silver nickel oxide (AgNi4O8) (I4/m), (100) slab / r2SCAN / surface formation energy: 0.94 J/m2
zinc titanium nitride (Zn17Ti15N32) (P1), (010) slab / r2SCAN / surface formation energy: 1.68 J/m2
tin molybdenum oxide (SnMoO4) (P213), (100) slab / r2SCAN (remark: perhaps lowered by a distortion) / surface formation energy: 0.24 J/m2
Cs12Ag5BiCuV5Te24 (P1), (01-1) surface / r²SCAN+rVV10 / surface formation energy: 0.24 J/m2
intermetallic Ti6InGa (Pm-3), (201) slab / PBEsol / surface formation energy: 2.04 J/m2
As8 Hg1 Si4 Zn3 (P2221), (021) slab / r2SCAN / surface formation energy: 0.73 J/m2
thorium osmium phosphide (ThOs2P2) (C2/c), (110) slab / r2SCAN / surface formation energy: 1.26 J/m2
indium tantalum sulfide (InTa3S6) (P-62m), (0001) slab / r2SCAN / surface formation energy: 0.10 J/m2
intermetallic Ba2Cu2Ga (Immm), (310) slab / PBEsol / surface formation energy: 0.57 J/m2
In8 Mo1 Sb16 Sn3 Zn4 (P-4m2), (101) slab / r²SCAN+rVV10 / surface formation energy: 0.66 J/m2
zirconium ruthenium osmium boride (Zr3Ru2OsB3) (P2/m), (101) slab / r2SCAN / surface formation energy: 3.00 J/m2
Sr2GaTaO6 (I4/m), (211) surface / r2SCAN / surface formation energy: 1.42 J/m2
cesium nitrate (Pnma), (100) slab / r²SCAN+rVV10 / surface formation energy: 0.27 J/m2
strontium calcium tin telluride (SrCa2SnTe4) (I4/mmm), (105) slab / r2SCAN / surface formation energy: 0.40 J/m2
iron pyrite (FeS2), (210) slab, spin-unpolarized / r2SCAN (remark: may be polar) / surface formation energy: 1.58 J/m2
molybdenum zinc silicide (Mo2ZnSi2) (P4/mbm), (110) slab / r2SCAN / surface formation energy: 2.08 J/m2